Simulation summary

Within PBEsol, Ni2FeTe4 (C2/m, no. 12) (at 5 GPa) is found to have a frequency of the lowest Γ-point optical mode (negative values denote imaginary frequencies) of 57.50 cm⁻¹.
Within r²SCAN, Zn4ZrY (F-43m, no. 216) is found to have a frequency of the lowest Γ-point optical mode (negative values denote imaginary frequencies) of 109.7 cm⁻¹.
Within r²SCAN, NaCl-type gallium telluride (+6.75% shear strain between [001] and [110]) is found to have a frequency of the lowest Γ-point optical mode (negative values denote imaginary frequencies) of 54.44 cm⁻¹.
Within PBEsol, Li2ScBiTe4 (P2/m) is found to have a frequency of the lowest Γ-point optical mode (negative values denote imaginary frequencies) of 30.89 cm⁻¹.
GaMo (Cmcm, no. 63) was studied in r²SCAN, where its frequency of the lowest Γ-point optical mode (negative values denote imaginary frequencies) equals 52.05 cm⁻¹.
Within r²SCAN, In3N2As (P3m1, no. 156) is found to have a frequency of the lowest Γ-point optical mode (negative values denote imaginary frequencies) of 43.68 cm⁻¹.
Within r²SCAN, Sc2B2O4SeS (Cm) (on the lattice of Y2B2O4SeS) is found to have a frequency of the lowest Γ-point optical mode (negative values denote imaginary frequencies) of -84.79 cm⁻¹, a direction-averaged optical dielectric constant of 4.361 and a n∞ (orientational average) of 2.088.
Within MACE-MPA-0 (machine-learned potential), AuPd3Ca2 (R-3m, no. 166) is found to have a frequency of the lowest Γ-point optical mode (negative values denote imaginary frequencies) of 58.20 cm⁻¹.
Within PET-OMat-S (machine-learned potential), WGeSi (P-62m) is found to have a frequency of the lowest Γ-point optical mode (negative values denote imaginary frequencies) of 61.31 cm⁻¹.
Within r²SCAN, RuMgGe2O6 (C2/m, no. 12) is found to have a frequency of the lowest Γ-point optical mode (negative values denote imaginary frequencies) of -157.4 cm⁻¹.
Within HSE06, AlGaB2P4 (Pm, no. 6) (-2.4% biaxial strain in the (100) plane) is found to have a frequency of the lowest Γ-point optical mode (negative values denote imaginary frequencies) of 84.37 cm⁻¹.
Within PBEsol, 8H-zinc sulfide (at 6 GPa) is found to have a frequency of the lowest Γ-point optical mode (negative values denote imaginary frequencies) of 31.64 cm⁻¹, a lattice thermal conductivity (κxx + κyy + κzz)/3 at room temperature of 28.06 W/(m·K), a κL perpendicular to c at room temperature of 29.62 W/(m·K), a lattice thermal conductivity in the c direction at room temperature of 24.95 W/(m·K) and an average lattice thermal conductivity of the isotopically pure crystal at room temperature of 31.96 W/(m·K). As measured, ZnS (cubic, F-43m) has a thermal conductivity of 27 W/(m K) (single crystal, undoped). As measured, ZnS (phase not stated) at ambient pressure has a thermal conductivity of 0.27 W/(cm K), or 27 W/(m K) (300 K, pulse method). As measured, ZnS (wurtzite, P63mc) at ambient pressure has a thermal conductivity of 27 W/(m K) (in the basal plane).